Computed values

Si3C (Cmcm); Tersoff (force field) (remark: doubtful: it relaxed to a cell whose proportions differ from the given one's by over 8%); average volume per atom 14.3 Å^3/atom
AuLi4 (I4/m, No. 87); DFT-PBEsol; average volume per atom 15.6 Å^3/atom
Mg2Hg2SeS3 (Pm, No. 6); mBEEF; average volume per atom 25.1 Å^3/atom
Zr2Fe3Si (P63/mmc, No. 194); MACE-MPA-0 (machine-learned potential); average volume per atom 14.4 Å^3/atom